{"formula": "BaCaCdS3", "sg": "Cmcm", "xc": "GGA-PBEsol", "remark": "without LO-TO splitting", "highest optical phonon frequency at Γ [1/cm]": 304}
{"formula": "orthorhombic Ca2 Mg1 S1 Te2", "sg": "Immm", "xc": "DD-r²SCANH", "theoretical Eg^dir [eV]": 3.350}
{"formula": "tetragonal Ce1 Cu1 O1 Se1", "sg": "P4/nmm", "xc": "r²SCAN", "density of electronic states g(E) within roughly 0.2 eV on either side of the Fermi level [states/eV per atom]": 0.471, "electron spin polarization in an energy window around EF [%]": 100, "maximum spin magnetic moment on a single atom [μ_B]": 0.907}
{"formula": "cubic Hf4 O1", "sg": "Pm-3m", "xc": "sX-LDA", "theoretical VBM–CBM gap [eV]": 0.00}